Q: What does HSE06 give for a vanadium atom occupying a Zn lattice site in ZnO (zinc oxide) (charge +2, spin 1/2, about Cs symmetry, nucleus: Zn with 4 O at 1.93 to 2.09 Å, 3.31 Å from the atom with the most spin, mean of 2 alike) (remark: the isotropic part lacks core polarization)?
A: The isotropic part of the zinc-67 hyperfine coupling is 4.55 MHz and the ⁶⁷Zn dipolar hyperfine coupling T (A∥ = a_iso + 2T) is 0.35 MHz.